Computed values

Formula & Symmetry & Method & Cell volume per atom [Å^3/atom] \\
\hline
Pt4Zn3Ge3Si2 & P-43m & DFT-r2SCAN & 17 \\